Calculated properties

- PaOBr [P2/m]: r2SCAN+rVV10 shifted to the HSE06 gap RI (long-wavelength limit) 3.49, ion-clamped dielectric constant 12.2, n at 589 nm 2.76, birefringence Δn at long wavelengths 0.640, optical birefringence at 589 nm 2.319, photon energy at which the direct absorption coefficient reaches 1 μm⁻¹ 1.06 eV
- Ag(HF2)F3 [P-1]: r2SCAN+rVV10 shifted to the HSE06 gap RI (long-wavelength limit) 3.04, n at 589 nm 2.10
- CrP5O15 [P21/m]: r2SCAN+U+rVV10 shifted to the HSE06 gap RI (long-wavelength limit) 1.92, n at 589 nm 1.21
- beta-FeSe [P4/nmm]: r2SCAN+rVV10 shifted to the HSE06 gap RI (long-wavelength limit) 2.85, ion-clamped dielectric constant 8.25, n at 589 nm 3.39, birefringence Δn at long wavelengths 0.742, optical birefringence at 589 nm 1.481, photon energy at which the direct absorption coefficient reaches 1 μm⁻¹ 2.08 eV